DFT results

Hf2ZnSi, (010) film, about 9 Å thick (on the ordered crystal's own axes), with Cd for the outermost Zn | r2SCAN | D(E) averaged from about 0.2 eV below to about 0.2 eV above E_F: 0.793 states/eV per atom